Calculated properties

ordered TaSi$_{0.5}$Ge$_{0.5}$ [No. 26]
functional: DFT (r2SCAN)
electronic DOS in a window of about ±0.2 eV centered on the Fermi energy: 0.594 states/eV per atom

indium sulfide In$_3$S$_4$ [No. 65], uniaxial strain ∥ [010]: -2%
functional: DFT (PBEsol)
electronic DOS in a window of about ±0.2 eV centered on the Fermi energy: 0.136 states/eV per atom
σ (uniaxial, tension positive): -2.315 GPa

MnB4 [Pnnm]
functional: DFT (r2SCAN)
electronic DOS in a window of about ±0.2 eV centered on the Fermi energy: 0.112 states/eV per atom
spin polarization around the Fermi energy: -20.35 %
maximum spin magnetic moment on a single atom: 0.708 μ_B

scandium copper oxide Sc$_3$CuO [No. 63]
functional: DFT (PBEsol)
electronic DOS in a window of about ±0.2 eV centered on the Fermi energy: 0.869 states/eV per atom